Simulation summary

Within transition-state theory on HSE06-D3(BJ)//r2SCAN+rVV10, the reaction Ru(EtCp)2 → C14H17Ru* + H* (by C-H scission; Ru(EtCp)2 = bis(ethylcyclopentadienyl)ruthenium) at a full inhibitor layer of bis(dimethylamino)dimethylsilane (bound by SiMe2(NMe2)2 + H* → SiC4H12N* + C2H7N; 2.0 per nm²) on amorphous MoO3 with 4.1 OH per nm² (a model of molybdenum's native oxide) (1.46 nm² cell, gas at 10 Pa) (remark: not checked against measurements; a structure isn't fully relaxed; from a constrained structure, not a true saddle; its electronic state is in doubt; one patch of a glass that a learned potential made; with estimated vibrations) is found to have an Arrhenius activation energy for reaction from the adsorbed state (250 °C) of 2.10 eV, a log10 of the rate constant from the adsorbed state in s⁻¹ at 250 °C of -6.6, a log10 of the reverse rate constant in s⁻¹ at 250 °C of -2.5 and a log10 of the gross forward rate per site in s⁻¹ at 250 °C, not corrected for the reverse reaction of -14.0.

Within transition-state theory on r2SCAN+rVV10, the reaction HfCp(NMe2)3 → Hf(C5H5)(NMe2)2* + NMe2* (HfCp(NMe2)3 = (cyclopentadienyl)tris(dimethylamido)hafnium) at a full inhibitor layer of butanoic acid (bound by nPrCOOH → C4H7O2* + ½ H2; 6.1 per nm²) on bare Cu(111) (1.48 nm² cell, gas at 10 Pa) (remark: not checked against measurements; a structure isn't fully relaxed; a surface atom is drawn up, over an unknown barrier; from a constrained structure, not a true saddle; its electronic state is in doubt; with estimated vibrations) is found to have a log10 of the prefactor of the reaction from the adsorbed state in s⁻¹ at 250 °C of 9.8 and a log10 of the rate constant from the adsorbed state in s⁻¹ at 250 °C of -26.6.

Within transition-state theory on optB88-vdW//r2SCAN+rVV10, dicobalt hexacarbonyl tert-butylacetylene adsorbed on a full inhibitor layer of aniline (bound by aniline → C6H6N* + ½ H2; 4.5 per nm²), less one molecule per cell, on pristine (100) surface of TiN (surface cell area 1.78 nm²) (remark: not checked against measurements; with estimated vibrations) is found to have an Arrhenius activation energy Ea,des for desorption of the intact molecule, T = 250 °C of 0.97 eV, a log10[k_des,mol (s⁻¹)] at 150 °C of 7.4, a log10[k_des,mol (s⁻¹)] at 250 °C of 9.6 and a log10[k_des,mol (s⁻¹)] at 350 °C of 11.1.

The reaction [C2H5O]* + Hf(MeCp)2Me(OMe) → Me* + [C2H5O]Hf(MeCp)2(OMe) (Hf(MeCp)2Me(OMe) = methoxo(methyl)bis(methylcyclopentadienyl)hafnium) at a full inhibitor layer of ethanol (bound by EtOH + OH* → C2H5O* + H2O; 5.9 per nm²) on amorphous HfO2 with 6.7 OH per nm² (1.19 nm² cell, gas at 10 Pa) was studied in transition-state theory on HSE06-D3(BJ)//r2SCAN+rVV10 (remark: not checked against measurements; a higher saddle may lie on the way; one patch of a glass that a learned potential made; with estimated vibrations), where its log10 of the net rate per site in s⁻¹ at 150 °C, ignoring competing reactions equals -38.1, its log10 of the net rate per site in s⁻¹ at 250 °C, ignoring competing reactions equals -31.6 and its log10 of the net rate per site in s⁻¹ at 350 °C, ignoring competing reactions equals -27.2.

The reaction [C6H4FN]H* + Ru(EtCp)2 → [C6H4FN]Ru(EtCp)* + EtCpH (Ru(EtCp)2 = bis(ethylcyclopentadienyl)ruthenium) at a full inhibitor layer of FC6H4NH2 (bound by FC6H4NH2 → C6H5NF* + ½ H2; 2.5 per nm²) on bare Ru(0001) (1.57 nm² cell, gas at 10 Pa) was studied in transition-state theory on optB88-vdW//r2SCAN+rVV10 (remark: not checked against measurements; with estimated vibrations), where its log10 of the net rate per site in s⁻¹ at 150 °C, ignoring competing reactions equals -16.7, its log10 of the net rate per site in s⁻¹ at 250 °C, ignoring competing reactions equals -13.8 and its log10 of the net rate per site in s⁻¹ at 350 °C, ignoring competing reactions equals -11.8.

The reaction [C4H9O3P]H* + HfCl4 → [C4H9O3P]HfCl3* + HCl at a full inhibitor layer of butylphosphonic acid (bound by BuPO3H2 → PC4H10O3* + ½ H2; 5.2 per nm²), less one molecule per cell, on distorted bare cubic TaN(100) surface (surface cell area 1.54 nm²) was studied in optB88-vdW//r2SCAN+rVV10 (remark: not checked against measurements; its electronic state is in doubt; the ideal slab's distortion is peculiar to this cell; the reference layer relaxed to a lower form), where its ΔE, separated reactants → separated products equals 0.52 eV.

The reaction O-[C3H9Si]* + Si(OH)(OtBu)3 → O-Si(OtBu)3* + [C3H9Si]OH (Si(OH)(OtBu)3 = tris(tert-butoxy)(hydroxy)silane) at a full inhibitor layer of (dimethylamino)trimethylsilane (bound by SiMe3(NMe2) + H* → SiC3H9* + C2H7N; 2.8 per nm²) on amorphous SiO2 with 4.1 OH/nm² (cell footprint 1.45 nm², gas pressure set to 10 Pa) was studied in transition-state theory on rev-vdW-DF2//r2SCAN+rVV10 (remark: not checked against measurements; from a constrained structure, not a true saddle; one patch of a glass that a learned potential made; the final products' energy is unknown; the slab has a lower form; with estimated vibrations), where its log10 of the net rate per site in s⁻¹ at 150 °C, ignoring competing reactions equals -39.5, its log10 of the net rate per site in s⁻¹ at 250 °C, ignoring competing reactions equals -32.6 and its log10 of the net rate per site in s⁻¹ at 350 °C, ignoring competing reactions equals -27.9.

Within r2SCAN+rVV10, the reaction N-[C6H12BO2]* + Hf(NMe2)4 → N-Hf(NMe2)3* + [C6H12BO2]NMe2 (Hf(NMe2)4 = tetrakis(dimethylamido)hafnium) at a full inhibitor layer of pinacolborane (bound by HBpin + H* → BC6H12O2* + H2; 1.7 per nm²), less one molecule per cell, on amorphous Si3N4 surface with 4.3 NH2 nm⁻² and 4.3 NH nm⁻² (surface cell area 1.16 nm²) (remark: not checked against measurements; its edge-sharing tetrahedra may be unusually reactive; one patch of a glass that a learned potential made; the slab has a lower form) is found to have an energy of the transition state with respect to the separated reactants of 1.09 eV, a ΔE_rxn (separated reactants → adsorbed products) of 0.30 eV and a ΔE, separated reactants → separated products of -0.60 eV.

Within r2SCAN+rVV10, the reaction RuO4 → RuO3* + O* (with further changes of bonds) on clean (111) face of CoSi2 exposing a Si-Co-Si triple layer (surface cell area 1.10 nm²) (remark: a structure isn't fully relaxed; other bonds change too) is found to have a Ru–O separation at the saddle point for the bond that breaks of 2.84 angstrom, a minimum possible magnitude of the transition state's imaginary frequency of 93 cm-1 and a zero-point energy correction to the transition-state energy relative to the separated reactants of 0.04 eV.

The reaction Ru(acac)2(CO)2 → C12H13O6Ru* + H* (by C-H scission; Ru(acac)2(CO)2 = bis(acetylacetonato)dicarbonylruthenium) on bare (111) face of platinum (surface cell area 1.67 nm²) was studied in rev-vdW-DF2//r2SCAN+rVV10 (remark: r2SCAN+rVV10 missed its lab check on barriers; its electronic state is in doubt), where its energy of the transition state with respect to the separated reactants equals -1.45 eV.

Tetrakis(dimethylamido)hafnium adsorbed on a full inhibitor layer of benzoic acid (bound by PhCOOH → C7H5O2* + ½ H2; 2.0 per nm²), less one molecule per cell, on bare W(110) (1.48 nm² cell, gas at 10 Pa) was studied in transition-state theory on optB88-vdW//r2SCAN+rVV10 (remark: not checked against measurements; with estimated vibrations), where its log10(θ) at adsorption-desorption equilibrium for the intact molecule, 250 °C, reactions ignored equals -2.7.

Within optB88-vdW//r2SCAN+rVV10, the reaction Si-H* + HfCp(NMe2)3 → Si-NMe2* + HfH(C5H5)(NMe2)2 (HfCp(NMe2)3 = (cyclopentadienyl)tris(dimethylamido)hafnium) on SiC (4H polytype, (0001) surface, one H bound to each top Si) (surface cell area 0.98 nm²) (remark: not checked against measurements; on the hexagonally stacked one of this polytype's two terraces) is found to have a ΔE_rxn (separated reactants → adsorbed products) of -0.11 eV, a ΔE, separated reactants → separated products of 0.76 eV and an energy required to desorb the gaseous product of 0.87 eV.